Calculated properties

Calculations on the aqueous cleavage of the Ge-O bond of Ge(OH)3-OGe(OH)3 (a cluster model of GeO2) by water (3 further explicit waters, in pure water, associative path) with LC-ωPBE-D3(BJ)/SMD//B3LYP-D4 (remark: this method missed its lab check) yield a reactant-complex free energy at 25 °C, referenced to the free reactants of 4.7 kJ/mol, a Gibbs energy change from the separated reactants to the first intermediate (adduct) at 25 °C of 35.4 kJ/mol, a ΔG of the second intermediate vs. separated reactants (adduct, 25 °C) of 52.1 kJ/mol, a relative free energy ΔG of the adduct INT3 at 25 °C with the separated reactants as reference of 33.8 kJ/mol, a Gibbs free energy of the fourth transition state (Ge-O bond cleavage) relative to the separated reactants at 25 °C of 37.0 kJ/mol and a free energy of the product complex with respect to the isolated reactants at 25 °C of 12.8 kJ/mol.
Calculations on H₂O₂-induced Ge–N bond breaking without O–O dissociation at an oxidized germanium nitride surface in water (cluster model: Ge(OH)₃-NHGe(OH)₃) (3 further explicit waters, etchant at 1 mol/L, associative path) with PBE0-D3(BJ)/SMD//B3LYP-D4 (remark: this method missed its lab check) yield a reactant-complex free energy at 25 °C, referenced to the free reactants of 5.6 kJ/mol, a Gibbs energy change from the separated reactants to the first intermediate (adduct) at 25 °C of 50.6 kJ/mol, a G(TS2) − G(separated reactants) for H transfer at 25 °C of 49.1 kJ/mol, a ΔG of the second intermediate vs. separated reactants (adduct, 25 °C) of 7.6 kJ/mol, a relative Gibbs energy of TS3 (Ge-N scission, 25 °C, separated reactants = 0) of 31.8 kJ/mol and a free energy of the product complex with respect to the isolated reactants at 25 °C of 1.7 kJ/mol.
Calculations on aqueous-phase Si–F hydrolysis of Si(OH)₃-F by H2O (3 further explicit waters, in pure water, associative path) with r2SCAN-D4/SMD//B3LYP-D4 (remark: this method missed its lab check) yield a reactant-complex free energy at 25 °C, referenced to the free reactants of 1.6 kJ/mol, a G(TS1) − ΣG(isolated reactants) at 25 °C (Si–O bond formation and 2 H transfers) of 45.3 kJ/mol, a G_rel of the intermediate (adduct, 25 °C, separated reactants as reference) of 34.3 kJ/mol, a G_rel(TS2) at 25 °C (Si–F bond rupture, isolated reactants = 0) of 66.4 kJ/mol and a free energy of the product complex with respect to the isolated reactants at 25 °C of 18.5 kJ/mol.
With r2SCAN-D4/SMD//B3LYP-D4, we obtain for In-O bond breaking by H₂O₂(aq), without O-O scission, in In₂O₃ modeled as an In(OH)₂(H₂O)-OIn(OH)₂(H₂O) cluster (3 further explicit waters, etchant at 1 mol/L, a path on which the metal first binds the new group) (remark: this method missed its lab check; includes the metal's uptake of water; the metal may hold too few waters; forms with a further bridge, which can be much lower, were left out) a reactant-complex free energy at 25 °C, referenced to the free reactants of -42.8 kJ/mol, a Gibbs energy of activation Δ‡G for TS1 measured from the isolated reactants (formation of the In-O bond, 25 °C) of -30.1 kJ/mol, a ΔG for forming the first intermediate, with the bond unbroken and a new non-water ligand on the metal, from the separate reactants at 25 °C of -43.3 kJ/mol, a Gibbs free energy of TS2 (2 H transfers) relative to the separated reactants at 25 °C of -48.5 kJ/mol, a Gibbs free energy of the second intermediate (bond intact, new non-water ligand on the metal) relative to the separated reactants at 25 °C of -52.6 kJ/mol and a relative Gibbs energy of TS3 (In-O scission, 25 °C, separated reactants = 0) of -13.1 kJ/mol.